Calculated properties

Crystal  Symmetry  System  Method  Result
W  Im-3m  ordered alloy formed by replacing 1 out of every 16 W atoms with Ru, uncharged W15Ru ordered cell, symmetry Pm-3m  RPBE  average lattice parameter a referred to the host unit cell 3.188 Å
GaN  P63mc  ordered alloy formed by replacing 1 out of every 8 Ga atoms with Mg, hexagonal wurtzite, P3m1-symmetric Ga7MgN8 simulation cell with no net charge  r²SCAN  average lattice parameter a referred to the host unit cell 3.204 Å; c_avg (host-cell basis) 5.218 Å